Q: What does rev-vdW-DF2 give for the reaction Ta(NH)F4* → Ta(HF)NF3* on N-terminated ε-TaN(10-11)?
A: The N–H distance in the transition state, breaking bond is 1.40 Å, the r(F···H) of the newly forming bond in the transition structure is 1.11 Å, the ν‡ (magnitude of the imaginary frequency, fixed slab) is 525 cm^-1, the q_ads(TS), net Bader charge is -0.90 e and the ZPVE correction to the forward barrier height is -0.15 eV.